First-principles data

DFT-PBE predicts that orthorhombic ordered W₀.₅Mo₀.₅N (Pmma, no. 51) (under biaxial strain of -1.2% in the (010) plane) has a lattice parameter a of 5.675 Å, a unit-cell edge length b of 2.886 Å, a unit cell dimension c of 4.891 Å, a crystal density of 12.76 g/cc, a ⟨dNN⟩ of 2.167 Å and a shortest Mo–X distance (X in the first shell) of 2.184 Å.
DFT-PBEsol predicts that hexagonal TaWMoP₃ (P-6m2, no. 187) has a lattice parameter a of 3.231 Å, a unit cell dimension c of 19.37 Å, a crystal density of 10.50 g/cc and a ⟨dNN⟩ of 2.457 Å.